DFT results

1. 4H-SiC, complex formed by a vanadium dopant on a Si site and a Ge dopant on a Si site, 4H polytype, charge +1, on the Si site with 4 C at 1.89 to 1.90 Å and the Si site with 4 C at 1.88 to 1.89 Å, atom: Ge with 4 C at 1.95 to 1.99 Å, part of the defect: PBEsol ΔSCF on r²SCAN geometries (remark: such values missed their lab check) core-level Ge 2p binding-energy shift (relative to Ge on Si's site at charge 0) 0.45 eV
2. GeO2 film on the Ge(001) substrate, Ge atom (bonded to 4 Ge at 2.43 to 2.46 Å; 2.8 Å from the defect's centre; 8.0 Å into the Ge from the interface) at interstitial H (charge -1; 7.8 Å into the Ge from the interface) in a stack: r²SCAN ΔSCF on HSE06 geometries (remark: atoms' shifts narrowly missed their lab check; one small model of the interface) core-level Ge 2p binding-energy shift (relative to the mean line inside the Ge without the defect) -0.39 eV
3. pseudomorphic Si0.5Ge0.5 on Si(001), Ge atom (bonded to 2 Si at 2.41 Å and 1 Ge at 2.58 Å; 2.1 Å from the defect's centre; 0.6 Å into the Si0.5Ge0.5 from the interface) at a Ge vacancy (charge 0; 2.1 Å into the Si0.5Ge0.5 from the interface) in a stack: r²SCAN ΔSCF on HSE06 geometries (remark: atoms' shifts narrowly missed their lab check; one small model of the interface) core-level Ge 2p binding-energy shift (relative to the mean line inside the Si0.5Ge0.5 without the defect) -0.23 eV